According to r2SCAN, the NbRh(001) surface (P2/m) has a γ_surf of 2.26 J m⁻².